Simulation summary

Calculations on the (0 0 1) facet of BaTeO4 (P21/c) (outermost layer O, subsurface Ba, from the bulk band edges) with DFT-r2SCAN yield an IP of 5.6 eV.

With r2SCAN+rVV10 with HSE06 band edges, we obtain for a missing sulfur atom in In2ZnSe2S2 (P1) (1a site, fractional coordinates 0.62, 0.09, 0.75, growth limit where the defect forms most readily) a formation energy (EF = Eg/2) of 1.39 eV.

With DFT-r2SCAN, we obtain for CrYbO3 orthochromite a nearest-neighbour Cr–O distance of 1.96 Å and a nearest-neighbour Yb–O distance of 2.21 Å.

Calculations on N on S's site in MgBeS2 (I-42d) (in the growth that favours it most) with r2SCAN with HSE06 band edges yield a formation energy (charge +2, Fermi level at VBM) of 2.04 eV, a formation energy (charge +1, Fermi level at VBM) of 2.12 eV, a formation energy (charge 0, Fermi level at VBM) of 2.79 eV and a formation energy (charge -1, Fermi level at VBM) of 3.96 eV.

Calculations on the (1 1 0) facet of CsCl-type CdHo (outermost layer CdHo, subsurface CdHo) with DFT-r2SCAN yield an electron work function of 3.7 eV.

With r2SCAN+rVV10, we obtain for the (2 0 -1) facet of ordered CuGaTe1.5S0.5 (C2) (outermost layer Te, subsurface Ga, from the bulk band edges) a conduction band minimum below the vacuum level of 4.0 eV.

With DFT-r2SCAN, we obtain for the (011) surface of Y6PdZn5 (Immm) (ending in half a plane of Pd over Y) an outward displacement of the outermost Pd atoms relative to the slab centre of -0.51 Å.

With r2SCAN+U, we obtain for the (0001) facet of aluminum chromium oxide Al4Cr2O9 (P-3c1) (outermost layer Al, subsurface 3 O) an occupied surface-state energy relative to the VBM of 0.37 eV and an isotropic surface stress f (tensile positive) of -4.1 N/m.

Calculations on the (10-1) surface of Sb3AsSe6 (P21/m) (ending in Se over As, Se and Sb, from the bulk band edges) with DFT-HSE06 yield a conduction band minimum below the vacuum level of 4.6 eV.

With r2SCAN+rVV10, we obtain for the (2-1-15) facet of InGeS3 (P-31m) (outermost layer Ge0.5S1.5 (out of InGeS3), subsurface InGe0.5S1.5 (out of InGeS3) and InGeS3, from the bulk band edges) a conduction band minimum below the vacuum level of 4.8 eV.

With DFT-HSE06, we obtain for antisite sulfur on the tungsten sublattice in 2H-WS2 (P63/mmc) a (0/-1) defect level above the top of the valence band of 0.95 eV and a (0/-1) defect level below the bottom of the conduction band of 0.71 eV.

Calculations on the (0 1 1) facet of Ni3B2O6 kotoite (outermost layer O, subsurface NiO, from the bulk band edges) with r2SCAN+U yield a conduction band minimum below the vacuum level of 2.6 eV.

With r2SCAN with HSE06 band edges, we obtain for a substitutional magnesium impurity at the lithium site in lithium tantalum oxide Li8Ta2O9 (P-1) (Wyckoff position 2i (0.29, 0.63, 0.05), at the chemical potential limit that most favours the defect) (remark: further charges may be stable) a formation energy (charge +1, Fermi level at VBM) of -3.98 eV and a formation energy (charge 0, Fermi level at VBM) of 0.79 eV.

Calculations on a neutral missing titanium atom in magnesium titanium nitride Mg4TiN4 (P-1) (Ti-rich conditions) with DFT-r2SCAN yield an E_f of 9.8 eV.

With DFT-r2SCAN, we obtain for the scandium sulfide ScS (P63/mmc) a formation energy of -2.1 eV atom⁻¹. Experiment gives ScS (NaCl type, Fm-3m) a formation enthalpy of -413 kJ/mol (298 K).

With r2SCAN with HSE06 band edges, we obtain for Al on Ge's site in Be2Ge2AsP3 (C2) (in the growth that favours it most) a formation energy (charge 0, Fermi level at VBM) of 0.81 eV and a formation energy (charge -1, Fermi level at VBM) of 0.85 eV.

Calculations on antisite magnesium on the aluminum sublattice in cordierite (Al4Mg2Si5O18) (8k site at (0.25, 0.25, 0.25)) with r2SCAN with HSE06 band edges (remark: further charges may be stable) yield an emission FWHM at 300 K for electron capture in charge state 0 of 0.85 eV.

With r2SCAN with HSE06 band edges, we obtain for a substitutional lithium impurity at the zinc site in zinc-blende ZnSe a (0/-1) defect level above the top of the valence band of 0.11 eV and a (0/-1) defect level below the bottom of the conduction band of 2.31 eV. Experiment gives ZnSe (F-43m) a defect level above the valence band of 115 meV (for Li, shallow acceptor, Zn site) and a defect level above the valence band of 114 meV (for Li, acceptor, cation site).

Calculations on Ag3SeI (P21) with r2SCAN+rVV10 yield a calculated direct gap Eg^dir of 0.64 eV and a calculated Eg^SOC of 0.57 eV.

With DFT-r2SCAN, we obtain for a self-localized hole in cristobalite-type BAsO4 a polaron self-trapping energy of 0.91 eV, an Et − Ev of 2.34 eV and a structural distortion energy ΔE_dist of 1.43 eV.

Calculations on the (10-10) facet of intermetallic WAl5 (P6322) (outermost layer WAl3, subsurface WAl3) with DFT-r2SCAN yield an electron work function of 4.2 eV.

With r2SCAN with HSE06 band edges, we obtain for a substitutional potassium impurity at the barium site in high-temperature BaSiO3 (remark: further charges may be stable) a (0/-1) defect level above the top of the valence band of 1.45 eV and a (0/-1) defect level below the bottom of the conduction band of 4.93 eV.

With DFT-r2SCAN, we obtain for the (2 1 1) facet of lanthanum niobium oxide La2NbO5 (I4/m) (outermost layer O (out of 4 O), subsurface 3 O (out of 4 O) and Nb) a γ_surf of 0.7 J m-2.

With r2SCAN with HSE06 band edges, we obtain for a substitutional erbium impurity at the yttrium site in Y2SiO5 (P21/c) (Wyckoff 4e, fractional coordinates (0.03, 0.13, 0.23), defect formation energy minimized over allowed chemical potentials) a formation energy (EF = Eg/2) of 0.14 eV.

Calculations on the (10-10) facet of C14 Zn2Ti (outermost layer Ti2Zn, subsurface 2 Zn) with DFT-r2SCAN yield an electron work function of 4.1 eV.

With DFT-r2SCAN, we obtain for the (0 0 1) facet of copper nickel fluoride Cu2NiF5 (Cmcm) (outermost layer Cu, subsurface F) an outward displacement of the outermost Cu atoms relative to the slab centre of -0.68 Å.

Calculations on the (1 0 0) facet of intermetallic CoPd8 (I4/mmm) (outermost layer 3 Pd, subsurface CoPd2) with DFT-r2SCAN yield an isotropic surface stress f (tensile positive) of 1.9 N/m.

Calculations on the (101) surface of CuMoO4-III (P-1) (ending in O over O, from the bulk band edges) with DFT-r2SCAN yield an IP of 7.9 eV.

Calculations on the nitrogen-aluminum pair (N_O–Al_Zr) in baddeleyite (ZrO2) with DFT-HSE06 (remark: the host may rearrange around Al_Zr–N_O(0)) yield a (+2/0) defect level above the top of the valence band of 2.43 eV, a (+2/0) defect level below the bottom of the conduction band of 2.78 eV, a (0/-2) defect level above the top of the valence band of 2.53 eV and a (0/-2) defect level below the bottom of the conduction band of 2.68 eV.

Calculations on a random alloy of Hf2Ge0.5Ga0.5 (I4/mcm) with DFT-r2SCAN yield a formation energy of -0.6 eV atom⁻¹.

With r2SCAN+rVV10 with HSE06 band edges, we obtain for a substitutional gallium impurity at the germanium site in Cs2GeCl6 (Fm-3m) (in the growth limit that most favours this defect) a formation energy (EF = Eg/2) of 1.30 eV.

With r2SCAN with HSE06 band edges, we obtain for interstitial Sb in Bi3SbO7 (P-1) a (+3/+1) defect level above the top of the valence band of 2.43 eV and a (+3/+1) defect level below the bottom of the conduction band of 1.10 eV.